Ba/Nb co-doped tetragonal ZrO$_{2}$ (P42/nmc) with 6.25% Ba and 12.5% Nb on the cation sites, zero pressure, one Zr$_{26}$Nb$_{4}$Ba$_{2}$O$_{64}$ SQS | r²SCAN+rVV10 (remark: not checked against measurements; the tetragonal cell is distorted, and is tetragonal only on average; the cell is held, and may deform if free) | average high-frequency dielectric constant ε$_{∞}$ 5.08
HfO$_{2}$ (polar orthorhombic, No. 29) doped with Sr and Nb on 3.12% and 6.25% of the cation sites respectively, zero pressure, one Hf$_{29}$Nb$_{2}$SrO$_{64}$ SQS | r²SCAN+rVV10 (remark: not checked against measurements) | average high-frequency dielectric constant ε$_{∞}$ 4.83
Mg/Mo co-doped tetragonal ZrO$_{2}$ (P42/nmc) with 6.25% Mg and 6.25% Mo on the cation sites, zero pressure, one Zr$_{28}$Mg$_{2}$Mo$_{2}$O$_{64}$ SQS | HSE06 (remark: not checked against measurements; the tetragonal cell is distorted, and is tetragonal only on average; the cell is held, and may deform if free) | average high-frequency dielectric constant ε$_{∞}$ 4.68
Ca/Ta co-doped tetragonal ZrO$_{2}$ (P42/nmc) with 6.25% Ca and 12.5% Ta on the cation sites, zero pressure, one Zr$_{26}$Ta$_{4}$Ca$_{2}$O$_{64}$ SQS | r2SCAN (remark: not checked against measurements; the tetragonal cell is distorted, and is tetragonal only on average; the cell is held, and may deform if free) | average high-frequency dielectric constant ε$_{∞}$ 4.95
Al/V co-doped tetragonal ZrO$_{2}$ (P42/nmc) with 3.12% Al and 3.12% V on the cation sites, zero pressure, one Zr$_{30}$AlVO$_{64}$ SQS | PBEsol (remark: not checked against measurements) | average high-frequency dielectric constant ε$_{∞}$ 5.59
monoclinic (P21/c) Hf$_{0.5}$Zr$_{0.5}$O$_{2}$ where Al and Ti occupy 6.25% and 3.12% of the cation sites and compensating vacancies occupy 1.56% of the O sites, zero pressure, one Zr$_{15}$Hf$_{14}$Al$_{2}$TiO$_{63}$ SQS | LDA (remark: not checked against measurements) | average high-frequency dielectric constant ε$_{∞}$ 5.08
HfO$_{2}$:Ba,Nb (6.25 and 12.5 cat%, respectively) in the monoclinic P21/c phase, zero pressure, one Hf$_{26}$Nb$_{4}$Ba$_{2}$O$_{64}$ SQS | PBEsol (remark: not checked against measurements) | average high-frequency dielectric constant ε$_{∞}$ 5.20
Hf$_{0.5}$Zr$_{0.5}$O$_{2}$ in the tetragonal P42/nmc structure with Sc replacing 3.12% of the cations and H replacing 1.56% of the anions, zero pressure, one Zr$_{16}$Hf$_{15}$ScO$_{63}$H SQS | r2SCAN (remark: not checked against measurements) | average high-frequency dielectric constant ε$_{∞}$ 4.92
monoclinic (P21/c) ZrO2 with Y on 6.25% of the cation sites and W on 3.12% of the cation sites, stress-free, one quasi-random Zr29Y2WO64 cell | r²SCAN+rVV10 (remark: not checked against measurements) | average high-frequency dielectric constant ε$_{∞}$ 4.91
ZrO$_{2}$:Na (6.25 cat%) in the monoclinic P21/c phase with compensating V_O on 4.69% of sites, zero pressure, one Zr$_{30}$Na$_{2}$O$_{61}$ SQS | PBEsol (remark: not checked against measurements) | average high-frequency dielectric constant ε$_{∞}$ 5.06
Hf$_{0.5}$Zr$_{0.5}$O$_{2}$:Sc,Mo (12.5 and 6.25 cat%, respectively) in the monoclinic P21/c phase, zero pressure, one Hf$_{13}$Zr$_{13}$Sc$_{4}$Mo$_{2}$O$_{64}$ SQS | r²SCAN+rVV10 (remark: not checked against measurements) | average high-frequency dielectric constant ε$_{∞}$ 4.98
polar orthorhombic (Pca21) ZrO2 with Ca on 6.25% of the cation sites and compensating vacancies on 3.12% of the O sites, (001) film at +2% biaxial strain, one quasi-random Zr30Ca2O62 cell | r²SCAN+rVV10 (remark: not checked against measurements; the polar phase is strongly distorted) | average high-frequency dielectric constant ε$_{∞}$ 4.92